r²SCAN predicts that diffusion of the pair of substitutional Ti and a vacancy on Rh sites along the Σ5 (310)[001] symmetric tilt grain boundary in CsCl-type RhAl (remark: not checked against measurements; not relaxed in its magnetic state) has an energy of the defect at the boundary minus that of the same defect in bulk RhAl of -1.65 eV.